Calculated properties

At the PBEsol level, a (100) film of YRu2GeSi (about 8 Å thick) shows a WF of 4.47 eV.